We ran CHGNet 0.3.0 (machine-learned potential) on the (010) facet of CoNa2O4Sn (space group C2/m) (film thickness 4.7 Å) and found that its surface energy σ is 0.8 J/m^2.
When the (010) facet of Ge3PdPt5 (space group Amm2) (film thickness 5.9 Å) is calculated with DFT-PBEsol, the surface energy σ is 1.6 J/m^2.
When the (100) facet of body-centered tetragonal OZn (film thickness 11.0 Å) is calculated with DFT-PBEsol, the surface energy σ is 0.7 J/m^2.
We ran EAM (force field) on the (110) facet of Al (space group Fm-3m) (film thickness 12.8 Å) and found that its surface energy σ is 1.0 J/m^2. When Al (Fm-3m) is measured, the mean surface energy is 0.98 J/m².
When the (10-10) facet of Be2GaTi3 (space group P-3m1) (film thickness 7.3 Å) is calculated with DFT-PBEsol, the surface energy σ is 2.2 J/m^2.
We ran r2SCAN+rVV10 on the (110) facet of ordered Mg0.8Cd0.2Ag (space group P4/mmm) (film thickness 9.5 Å) (remark: doubtful: it includes the strain energy of another functional's geometry) and found that its surface energy σ is 1.1 J/m^2.
When the (010) surface of Au3Ag (space group C2/m) (4.3 Å film) is calculated with DFT-PBEsol, the surface energy σ is 1.3 J/m^2.
We ran SevenNet-l3i5 (machine-learned potential) on the (010) facet of CoMnP (space group Pnma) (film thickness 3.4 Å) and found that its surface energy σ is 2.0 J/m^2.
We ran DFT-PBE on the (110) facet of InN3Sc2 (space group I4/mmm) (film thickness 6.7 Å) and found that its surface energy σ is 1.0 J/m^2.
We ran MACE-MPA-0 (machine-learned potential) on the (100) surface of LaSi2TaO8 (space group I-4m2) (3.5 Å film) and found that its surface energy σ is 0.8 J/m^2.
When the (100) facet of CoIrSi2 (space group P21) (film thickness 9.2 Å) is calculated with DFT-PBE, the surface energy σ is 2.1 J/m^2.
We ran WC on the (010) facet of orthorhombic InS (film thickness 10.7 Å) (remark: doubtful: it includes the strain energy of another functional's geometry) and found that its surface energy σ is 0.8 J/m^2.
When the (0001) facet of hexagonal SnTi3 (film thickness 7.1 Å) is calculated with PET-OMat-S (machine-learned potential), the surface energy σ is 1.4 J/m^2.
We ran AM05 on the (11-20) facet of Al2GaP3 (space group P3m1) (film thickness 3.9 Å) (remark: doubtful: it includes the strain energy of another functional's geometry) and found that its surface energy σ is 0.7 J/m^2.
When the (001) facet of CrSb2 (space group Pnnm) (film thickness 4.7 Å) is calculated with MACE-MPA-0 (machine-learned potential), the surface energy σ is 0.7 J/m^2.
We ran rSCAN on the (010) surface of BiSbSe3 (space group Cc) (14.9 Å film) (remark: doubtful: it includes the strain energy of another functional's geometry) and found that its surface energy σ is 0.1 J/m^2.